DFT results

Ca2PdSi (space group #38) | the RPA on formation and cohesion (on r2SCAN's orbitals) | formation energy E_f at the RPA level: -0.563 eV atom⁻¹ | E_coh (RPA): 3.35 eV atom⁻¹
Cu2TeS(001) (space group #29) | DFT (r2SCAN) | surface energy σ: 0.3 J/m^2
Ag2SiS3 (space group Cmc21) | DFT (r2SCAN) | G-modulus: 15 GPa | Young's modulus of elasticity: 41 GPa
Cu3TaTe4 (space group P-43m) | DD-r2SCANH with spin-orbit coupling | E_g^dir − E_g (DD-r2SCANH): 0.63 eV
Al2VO5 (space group Cmcm), bands: r2scan, kelvin: 600 | r2SCAN+DMFT on the frontier bands at 600 K, paramagnetic | E_g from paramagnetic frontier-band DMFT: 3.0 eV | long-time local moment m_z (frontier-band DMFT, PM phase): 1 μ_B
CeTiGe (space group #139) | DFT (r2SCAN) | bulk elastic modulus: 73 GPa
Ba4OCl6 (space group #186) | DFT (r2SCAN) | total magnetic moment per atom: 0.0 μB/atom
CaLaNiMoO6 (space group #7) | r2SCAN+U | volumetric mass density: 5.91 g/cm^3 | E_hull (compound itself excluded from the hull): 20 meV atom⁻¹
Cs2NaAl3F12 (space group #166) | hybrid DFT (HSE06) | calculated direct band gap: 9.48 eV
Mn3Ga2Al (space group #65), transition: Néel | r2SCAN disordered spins | MFA antiferromagnetic ordering temperature T_N from disordered magnetic moments: 1140 K
CaPbSe2 (space group #123) | r2SCAN+rVV10 | total magnetic moment per atom: 0.0 μB/atom
K2CuAs (space group Cmcm) | r2SCAN+rVV10 | bulk elastic modulus: 25 GPa
ilmenite KSbO3 | diffusion Monte Carlo on cohesion (with LDA's fixed nodes) | E_coh (DMC): 4.24 eV atom⁻¹
BaPtSi (space group #198) | DFT (r2SCAN) | volumetric mass density: 8.04 g/cm^3 | E_hull (compound itself excluded from the hull): -170 meV atom⁻¹ | cohesive energy: 5.21 eV atom⁻¹ | N(E_F): 0.20 per eV per atom
RuPS (space group P213) | r2SCAN+rVV10 | enthalpy of formation: -0.5 eV atom⁻¹
Ba3CrO6 (space group #36) | r2SCAN+U | volume per atom: 20 Å3/atom
In2GeSe (space group P-4m2) | DFT (r2SCAN) | total magnetic moment per atom: 0.0 μB/atom
Sc3Ni3Ga (space group Cmcm), (011) surface, no spin | DFT (r2SCAN) | surface energy σ: 1.6 J/m^2
Li3FeSi2O7 (space group #4) | DFT (r2SCAN) | volumetric mass density: 2.83 g/cm^3 | E_hull (compound itself excluded from the hull): 78 meV atom⁻¹ | cohesive energy: 5.46 eV atom⁻¹
half-Heusler MnNiSb (space group #216) | DFT (r2SCAN) | energy of the ZrBeSi-type phase relative to this phase: 270 meV atom⁻¹
Si7C (space group #215) | DFT (r2SCAN) | enthalpy of formation: 0.2 eV atom⁻¹
ZrMn2(10-10) (space group #194) | DFT (r2SCAN) | surface energy σ: 1.8 J/m^2
orthorhombic Sr2Si | hybrid DFT (HSE06) | Young's modulus E from the HSE06 hybrid functional: 47 GPa | G-modulus: 18.7 GPa | HSE06 bulk modulus: 30 GPa | Poisson's ratio ν (polycrystalline): 0.245
KBiP2S6(101) (space group #4) | r2SCAN+rVV10 | surface energy σ: 0.3 J/m^2